First-principles data

Ti2PtS6 (P-3m1), at the lattice parameters of Hf2PtS6 by rev-vdW-DF2 (remark: doubtful: a control may not isolate what it is meant to, or may not be quite as described) → polycrystalline shear modulus in the Voigt-Reuss-Hill approximation 21.93 GPa, E_Hill 50.29 GPa, C11 117.1 GPa, C12 20.89 GPa, C13 3.79 GPa, C33 15.04 GPa
CoPtCuAl3 (Cmmm) by PET-OMat-S (machine-learned potential) → polycrystalline shear modulus in the Voigt-Reuss-Hill approximation 52.73 GPa, E_Hill 141.9 GPa, νH 0.345, vL (polycrystal) 5.171 km/s, polycrystalline transverse sound velocity 2.515 km/s, elastic Debye temperature θD 355.7 K
Na2TiWN4 (I-4) by r2SCAN → polycrystalline shear modulus in the Voigt-Reuss-Hill approximation 38.07 GPa, E_Hill 97.62 GPa, C11 132.2 GPa, C12 36.44 GPa, C13 59.83 GPa
BaSrCr4O8 (P-31m) by rigid-ion Morse (force field) (remark: doubtful: it relaxed to a cell whose proportions differ from the given one's by over 8%) → polycrystalline shear modulus in the Voigt-Reuss-Hill approximation 25.45 GPa, E_Hill 69.75 GPa, C11 142.2 GPa, C12 108.4 GPa, C13 62.92 GPa, C33 97.22 GPa
TaTiSi2 (R-3m) by PET-MAD-S 1.6 (machine-learned potential) → polycrystalline shear modulus in the Voigt-Reuss-Hill approximation 54.53 GPa, E_Hill 144.7 GPa, C11 215.3 GPa, C12 79.33 GPa, C13 124.3 GPa, C33 167.0 GPa
K2LaReN4 (I-4) by PET-OMat-S (machine-learned potential) (remark: doubtful: it relaxed to a cell whose proportions differ from the given one's by over 8%) → polycrystalline shear modulus in the Voigt-Reuss-Hill approximation 13.72 GPa, E_Hill 37.04 GPa, C11 75.39 GPa, C12 22.18 GPa, C13 36.64 GPa, C33 40.88 GPa
W2RuPt (P4/mmm) by PET-OMat-S (machine-learned potential) → polycrystalline shear modulus in the Voigt-Reuss-Hill approximation 157.0 GPa, E_Hill 399.2 GPa, C11 414.4 GPa, C12 261.0 GPa, C13 194.5 GPa, C33 494.2 GPa
Na4WO5 (I4) by r2SCAN → polycrystalline shear modulus in the Voigt-Reuss-Hill approximation 32.86 GPa, E_Hill 80.93 GPa, C11 93.03 GPa, C12 32.53 GPa, C13 40.00 GPa